Computed values

Task: estimate the PBEsol on r²SCAN+rVV10 geometries result for SrZrO3 perovskite with 1 Sr on Zr sites and 1 oxygen vacancy per 8 f.u. (most stable configuration found, fully relaxed, P1 symmetry, pseudocubic a ≤ b ≤ c) (remark: this method missed its lab check).
Answer: ε_∞,aa 4.48, ε_∞ along b 4.48 and optical dielectric constant along the c axis 4.45

Task: estimate the LDA result for a rocksalt MgO/CaO (111) superlattice (repeat unit of 3 + 1 cation layers, cell fully relaxed in R-3m, pseudocubic a, b, c from shortest to longest) (remark: the same calculation in PBEsol on the r2SCAN+rVV10 structure missed its lab check).
Answer: ε_∞,aa 3.41, ε_∞ along b 3.41 and optical dielectric constant along the c axis 3.41

Task: estimate the PBEsol on r²SCAN+rVV10 geometries result for perovskite SrZrO3 with 1 Y and 1 Ta both substituting for Zr per 8 formula units (lowest-energy configuration found, zero stress, space group P-1, pseudocubic axes with a ≤ b ≤ c) (remark: this method missed its lab check).
Answer: ε_∞,aa 4.60, ε_∞ along b 4.62 and optical dielectric constant along the c axis 4.63

Task: estimate the PBEsol result for a rutile-based superlattice of TiO2 and SiO2 layered parallel to the (101) plane (3/1 cation-layer period, stress-free, P21/c symmetry, axes of the parent rutile cell) (remark: the same calculation in PBEsol on the r2SCAN+rVV10 structure missed its lab check).
Answer: ε_∞,aa 6.21, ε_∞ along b 6.35 and optical dielectric constant along the c axis 7.28

Q: What does LDA give for a perovskite (SrHfO3)_8 cell with Nd occupying 2 of the Sr positions and 1 more left vacant (unstressed, most stable arrangement identified, Pm space group, pseudo-cubic notation with a ≤ b ≤ c) (remark: the same calculation in PBEsol on the r2SCAN+rVV10 structure missed its lab check)?
A: The ε_∞,aa is 4.46, the ε_∞ along b is 4.47 and the optical dielectric constant along the c axis is 4.55.

Task: estimate the PBEsol on r²SCAN+rVV10 geometries result for perovskite BaTiO3 with 4 Nd for Ba and 4 Al for Ti in 8 formula units (one quasi-random cell, stress-free, space group Cc, pseudocubic axes a ≤ b ≤ c) (remark: this method missed its lab check).
Answer: ε_∞,aa 5.53, ε_∞ along b 5.53 and optical dielectric constant along the c axis 5.47

Task: estimate the LDA result for BaTiO3 in the perovskite structure with 6 Nd and 6 Al substituting for Ba and Ti, respectively, per 8 f.u. (one quasi-random cell, stress-free, space group Ama2, pseudocubic axes a ≤ b ≤ c) (remark: the same calculation in PBEsol on the r2SCAN+rVV10 structure missed its lab check).
Answer: ε_∞,aa 5.01, ε_∞ along b 5.02 and optical dielectric constant along the c axis 5.02